Simulation summary

bulk SrF2 (space group Fm-3m), etch reaction SrF2(s) + 2 HI(g) → SrI2(g) + 2 HF(g) | HSE06-D3(BJ)//r2SCAN+rVV10 (remark: only r2SCAN+rVV10 has a lab check's verdict) | overall reaction energy per atom removed: 3.60 eV
clean m-ZrO2(-111), reaction Zr* + 4 Htfac(g) → Zr vacancy holding 4 H + Zr(tfac)4(g) (tfac = trifluoroacetylacetonate) at a top Zr atom (originally bonded to 6 O), 1.33 nm^2 surface supercell | HSE06-D3(BJ)//r2SCAN+rVV10 (remark: r2SCAN+rVV10 missed its lab check on which materials etch) | overall reaction energy per atom removed: -2.18 eV
β-ZrF4(100) with one added ZrF4 unit, reaction Zr* + 4 F* + 3 HCOOH(g) → ZrF(HCOO)3(g) + 3 HF(g) at the added Zr atom (originally bonded to 6 F), 1.54 nm² cell | r2SCAN+rVV10 (remark: this method missed its lab check on which materials etch) | overall reaction energy per atom removed: 2.53 eV
bulk crystalline LaCl3 (space group P63/m), etch reaction LaCl3(s) + 3 C2H6(g) → La(C2H5)3(g) + 3 HCl(g) | rev-vdW-DF2//r2SCAN+rVV10 (remark: only r2SCAN+rVV10 has a lab check's verdict) | overall reaction energy per atom removed: 11.11 eV
surface-chlorinated monoclinic HfO2(-111) (Cl coverage: 9.2 atoms/nm²), reaction Hf* + 4 Cl* + 2 CH3COOH(g) → Hf vacancy + HfCl2(CH3COO)2(g) + 2 HCl(g) at a top Hf atom (originally bonded to 4 O and 3 Cl), 1.31 nm^2 surface supercell | ωB97M-V//r2SCAN+rVV10 (remark: r2SCAN+rVV10 missed its lab check on which materials etch; includes the strain of a crowded layer; may include a rearrangement of the surface) | overall reaction energy per atom removed: 1.44 eV
(100) crystal plane of beta-phase ZrF4, as a surface, reaction Zr* + 4 F* + 2 NMe3(g) → Zr vacancy + ZrF4(NMe3)2(g) at a top Zr atom (originally bonded to 6 F), 1.54 nm^2 surface supercell | HSE06-D3(BJ)//r2SCAN+rVV10 (remark: not checked against measurements) | overall reaction energy per atom removed: 1.14 eV
W(110) with one atom added on the surface, reaction W* + 6 CO(g) → W(CO)6(g) at the added W atom (originally bonded to 4 W), 1.77 nm^2 surface supercell | rev-vdW-DF2//r2SCAN+rVV10 (remark: not checked against measurements) | overall reaction energy per atom removed: -5.95 eV
ScF3(100) at its fivefold site, reaction Sc* + 3 F* + 2 CH3SH(g) → Sc vacancy + ScF(SCH3)2(g) + 2 HF(g) at a top Sc atom (originally bonded to 5 F), 1.62 nm^2 surface supercell | HSE06-D3(BJ)//r2SCAN+rVV10 (remark: r2SCAN+rVV10 missed its lab check on which materials etch; includes a rearrangement of the surface; the vacancy's form may be peculiar to r2SCAN+rVV10) | overall reaction energy per atom removed: 7.53 eV
CuO (111) surface, no adsorbates, reaction Cu* + 2 Hacnac(g) → Cu vacancy holding 2 H + Cu(acnac)2(g) (acnac = 4-iminopent-2-en-2-olate) at a top Cu atom (originally bonded to 3 O), 1.39 nm^2 surface supercell | r2SCAN+rVV10 (remark: this method missed its lab check on which materials etch; another spin state is close in energy; r2SCAN+rVV10 distorts this crystal's cell) | overall reaction energy per atom removed: -0.78 eV
CoCl2(10-14) surface with one added formula unit of CoCl2, reaction Co* + 2 Cl* + 2 HI(g) → CoI2(g) + 2 HCl(g) at the added Co atom (originally bonded to 4 Cl), 1.49 nm^2 surface supercell | r2SCAN+rVV10 (remark: this method missed its lab check on which materials etch) | overall reaction energy per atom removed: 1.02 eV
LaF3(0001), reaction La* + 3 F* + 3 NH3(g) → La vacancy + La(NH2)3(g) + 3 HF(g) at a top La atom (originally bonded to 9 F), 1.33 nm^2 surface supercell | rev-vdW-DF2//r2SCAN+rVV10 (remark: r2SCAN+rVV10 missed its lab check on which materials etch) | overall reaction energy per atom removed: 9.99 eV
CrF3(01-12) at its fivefold site, reaction Cr* + 3 F* + H(Me2amd)(g) → Cr vacancy + CrF2(Me2amd)(g) + HF(g) (Me2amd = N,N'-dimethylacetamidinate) at a top Cr atom (originally bonded to 5 F), 1.27 nm^2 surface supercell | rev-vdW-DF2//r2SCAN+rVV10 (remark: r2SCAN+rVV10 missed its lab check on which materials etch; includes a rearrangement of the surface; its electronic state is in doubt) | overall reaction energy per atom removed: 4.61 eV
α-AlF3(01-12), five-coordinated site, reaction Al* + 3 F* + 2 CF3COOH(g) → Al vacancy + AlF(CF3COO)2(g) + 2 HF(g) at a top Al atom (originally bonded to 5 F), 1.92 nm^2 surface supercell | r2SCAN+rVV10 (remark: this method missed its lab check on which materials etch) | overall reaction energy per atom removed: 5.61 eV
ZnF2(110) with one added ZnF2 unit, reaction Zn* + 2 F* + 2 H(Me2amd)(g) → Zn(Me2amd)2(g) + 2 HF(g) (Me2amd = N,N'-dimethylacetamidinate) at the added Zn atom (originally bonded to 5 F), 1.65 nm² cell | rev-vdW-DF2//r2SCAN+rVV10 (remark: r2SCAN+rVV10 missed its lab check on which materials etch) | overall reaction energy per atom removed: 1.84 eV
bulk crystalline Al2O3 (space group R-3c), etch reaction 1/2 Al2O3(s) + 3 HCl(g) + NMe3(g) → AlCl3(NMe3)(g) + 1.5 H2O(g) | r2SCAN+rVV10 | overall reaction energy per atom removed: -0.42 eV
fluorinated rutile SnO2(110), with 9.3 F per nm², reaction Sn* + 4 F* + HNMe2(g) → Sn vacancy + SnF3(NMe2)(g) + HF(g) at a top Sn atom (originally bonded to 5 O and 1 F), 1.29 nm² cell | rev-vdW-DF2//r2SCAN+rVV10 (remark: r2SCAN+rVV10 missed its lab check on which materials etch; sensitive to the slab's thickness) | overall reaction energy per atom removed: 4.94 eV
GaF3(01-12) surface with one added formula unit of GaF3, reaction Ga* + 3 F* + 3 SiI4(g) → GaI3(g) + 3 SiFI3(g) at the added Ga atom (originally bonded to 6 F), 2.01 nm^2 surface supercell | HSE06-D3(BJ)//r2SCAN+rVV10 (remark: r2SCAN+rVV10 missed its lab check on which materials etch) | overall reaction energy per atom removed: -0.69 eV